Calculated properties

(101) surface of α-cristobalite SiO$_{2}$ with 4.9 Q³ silanols/nm², band of the O-H stretch of hydrogen-bonded OH bonded to Si (one mode per cell) at the reacting site before the step O-HfCl3* + H2S → O-HfCl2(SH)* + HCl (earlier: HfCl4 binds at O-H and loses Cl as HCl), 1.6 nm² per periodic cell | PBEsol (remark: not checked against measurements; rough, from few k-points) | infrared intensity (per cell, summed over both in-plane directions) 770 km/mol